First-principles data

MAX-phase Zr2InN, P_N, 1 out of 8 by HSE06 -> ΔE_sub 1.61 eV
A15 V3Au, Lu_Au, 1 out of 8 by rMS-RPBEl (remark: doubtful: it includes the strain energy of another functional's geometry) -> ΔE_sub 2.53 eV